Computed values

r2SCAN+rVV10 run on C₃H₁₀N₂TeZn (001) surface (Pbcm), top layer H, then H and N finished: Δz of surface H (positive away from the slab center) = -0.10 angstrom
r²SCAN run on high-temperature Ru₂Ge₃ (001) surface, top layer a half layer of RuGe₂, then Ru finished: Δz of surface Ru (positive away from the slab center) = -0.16 angstrom, Δz of surface Ge (positive away from the slab center) = -0.19 angstrom
r²SCAN run on Pd4Sb (I4/m), (110) surface, ending in half a plane of Sb over Pd finished: Δz of surface Sb (positive away from the slab center) = -0.28 angstrom
r²SCAN run on Ba₂BiSbO₆ (001) surface (C2/m), top layer a half layer of Bi, then O finished: Δz of surface Bi (positive away from the slab center) = -0.22 angstrom